First-principles data

According to hybrid DFT (HSE06), Lu2ScInO in P4/mmm has a ΔEf of -1.40 eV atom⁻¹. According to DFT (PBEsol), MgSc2GeN4 in I-42m has a lowest q = 0 optical phonon frequency ν_opt (minus sign if imaginary) of 225.9 cm^-1, an average ε∞ of 6.031, a polarization-averaged long-wavelength refractive index of 2.456 and a signed birefringence (nε − nω) of 0.029.